When AlCuGeSe$_{4}$ (I$\bar{4}$) (600 K) is calculated with DFT-r2SCAN, the size of cubic forces relative to harmonic forces in per cent for classical thermal motion is 26, the Γ$_{4ph}$ as a percentage of Γ$_{total}$ for heat-carrying phonons is 16 and the percent of lattice heat conduction due to interband phonon tunneling is 3.